First-principles data

crystal  space group  case  theory  maximum PF/τ at room temperature [×10¹⁰ W/(m K² s)]  maximum PF/τ at 600 K [×10¹⁰ W/(m K² s)]  maximum PF/τ at 900 K [×10¹⁰ W/(m K² s)]
hexagonal ordered W0.5Mo0.5S2  P-6m2  valence-band holes  HSE06 with spin–orbit coupling  3.4  9.8  21